Calculated properties

r2SCAN+rVV10 predicts that the reaction Al-O + CH3OH → Al-OCH3 + H-O of one molecule with one Al-O bond in LaAlO3 glass (at one 1.72 Å bond picked for a low transition state, with the attacked Al bonded to 4 O, and the leaving O to 1 Al and 2 La at angles of 103° and 143° to the bond, at the transition state) (remark: a learned potential made the glass; other bonds change too; the attacked bond doesn't fully break; a higher saddle may lie on the way) has a r(Al_attacked–O_leaving) of 1.81 Å, a distance between the attacked Al and the O of the molecule of 2.36 Å, a distance between the O of the molecule and the transferred H of 1.69 Å and a distance between the leaving O and the transferred H of 1.00 Å.
r2SCAN+rVV10 gives the reaction Al-O + HCl → Al-Cl + H-O of one molecule with one Al-O bond in Al3O3N glass (at one 1.76 Å bond picked as typical, with the attacked Al bonded to 2 O and 2 N, and the leaving O to 3 Al at angles of 93° and 137° to the bond, in the product) (remark: a learned potential made the glass; other bonds change too; the attacked bond doesn't fully break) a r(Al_attacked–O_leaving) of 1.90 Å, a distance between the attacked Al and the Cl of the molecule of 2.62 Å, a distance between the Cl of the molecule and the transferred H of 3.16 Å and a distance between the leaving O and the transferred H of 0.99 Å.